Calculations on gaseous OsBr3 (name: osmium tribromide) with ωB97X-D3(BJ) yield a shortest Os–Br bond length (central atom to ligand) of 2.301 Å, a maximum Os–Br distance (central atom to ligand) of 2.346 Å, a Br-Os-Br bond angle (min.) of 106 degrees and a max. bond angle Br-Os-Br of 148 degrees.